In3 Sn1 Zn1 (P21/c, no. 14) was studied in DFT (r2SCAN), where its plasma frequency equals 5.86 eV, its rms Fermi velocity equals 9.14 ×10⁵ m/s, its resistivity times mean free path equals 14.2 ×10⁻¹⁶ Ω m², its lowest plasma frequency equals 4.81 eV, its highest plasma frequency equals 6.67 eV and its resistivity times mean free path along best axis equals 11.6 ×10⁻¹⁶ Ω m².
As4 Cu3 Mn1 Sr2 (P-4m2, no. 115) was studied in DFT (r2SCAN), where its plasma frequency equals 4.28 eV, its rms Fermi velocity equals 9.73 ×10⁵ m/s, its resistivity times mean free path equals 29.0 ×10⁻¹⁶ Ω m², its lowest plasma frequency equals 0.35 eV, its highest plasma frequency equals 5.23 eV and its resistivity times mean free path along best axis equals 19.4 ×10⁻¹⁶ Ω m².